Calculated properties

* zinc at the Σ7 (21$\bar{3}$0)[0001] symmetric tilt grain boundary in hcp ruthenium, substitutional at the most open Ru site, one solute per 0.61 nm²: DFT (r2SCAN) (remark: this method missed its lab check) energy change on moving the solute from a substitutional site in bulk Ru to the segregation site -0.92 eV
* Zn at the Ru/TiN coincidence phase boundary, (0001) plane of Ru against the Ti-terminated (111) plane of TiN, substituting on the most compressed Ru site, one solute atom per 1.01 nm², matched at 16:13 surface cells, rotated by 13.9°, TiN strained by 0.3% and 0.3%: DFT (r2SCAN) (remark: not checked against measurements; an idealized interface, with no sites tried inside the TiN) energy change on moving the solute from a substitutional site in bulk Ru to the segregation site -0.25 eV